First-principles data

According to r2SCAN+rVV10, trigonal AlHgITe in P3m1 has an energy separation between the two highest valence bands of 0.00 eV. According to DFT (r2SCAN), rhombohedral Al$_{3}$F$_{12}$Fr$_{2}$Li in R$\bar{3}$m has an energy separation between the two highest valence bands of 0.00 eV.